Simulation summary

Crystal  Symmetry  Case  Functional  Remark  Result  experimental value
Hf<sub>4</sub>AuCuAl<sub>6</sub>  C2/m  +0.5% biaxial strain in the (001) plane  PET-OMat-S (machine-learned potential)  -  strain energy per atom 0.696 meV/atom; direction-averaged in-plane stress σ<sub>ip</sub> (positive for tension) 1.296 GPa  -
Al6NP5  C222  -  GFN1-xTB (tight binding)  -  minimum optical phonon frequency ω<sub>min</sub> at the Γ point (imaginary modes negative) 108.6 1/cm  -
HfWN2  P-6m2  -  LDA  -  K<sub>0</sub> 347 GPa  -
WSSe  -  atomically thin sheet  MS2  doubtful  WF 4.9 eV  -
ordered Hg<sub>0.5</sub>Zn<sub>0.5</sub>Se  P6<sub>3</sub>mc  -  Stillinger-Weber (force field)  -  elastic stiffness coefficient c<sub>44</sub> 17.46 GPa; Poisson's ratio ν<sub>H</sub> in the Hill approximation 0.331; v<sub>L</sub> (polycrystal) 3.572 km/s; speed of sound (shear waves, polycrystal) 1.795 km/s; θ<sub>D</sub> from elastic constants 204.2 K  -
NbMoTe<sub>4</sub>  -  atomically thin sheet  PBE  -  mean NN distance 2.776 Å; out-of-plane distance between the outermost atoms 4.253 Å; length of lattice vector a 3.351 Å; cell parameter along the b axis 6.566 Å; average distance from the Nb site to its 8 nearest neighbors 2.865 Å  -
SnO2  P42/mnm  on the lattice of PbO2  PET-OMAD-S (machine-learned potential)  -  K<sub>0</sub> 69 GPa  unstrained SnO2 (cassiterite (rutile structure), P42/mnm): bulk modulus = 212.3 GPa (298 K, adiabatic)
Pb<sub>2</sub>ZrHfO<sub>6</sub>  Fm-3m  on the lattice of Pb2ZrTiO6  PBE  -  mean NN distance 2.201 Å; average distance from the Hf site to its 6 nearest neighbors 2.029 Å  -